Computed values

r²SCAN predicts that an O atom (bonded to 1 In, 2 Ga and 1 Zn; 2.70 Å from the defect) at interstitial H (charge +1; as a hydroxyl; nearest metals Zn at 2.3 Å, Ga at 2.4 Å, Zn at 2.8 Å, Zn at 2.9 Å and Zn at 3.1 Å) in reduced-density amorphous InGaZnO4 (ρ = 5.53 g cm⁻³) (remark: not checked against measurements; a learned potential made the glass; without the cell's charged background, about 0.2 eV higher per unit of positive charge; with the core hole its sign may differ) has an initial-state O 1s core-level binding energy shift relative to the O average in the defect-free film of 0.43 eV and an initial-state O 1s core-level binding energy shift relative to the same atom in the defect-free structure of 0.08 eV.